Within RPBE, Ti diffusion along the Σ3 (110) twist grain boundary in bcc Mo (remark: the same calculation in r2SCAN missed its lab check) is found to have a Ti–V pair migration energy along [1-12] (Mo sites) of 1.17 eV and a Ti–V pair migration energy along [1-1-1] (Mo sites) of 0.93 eV.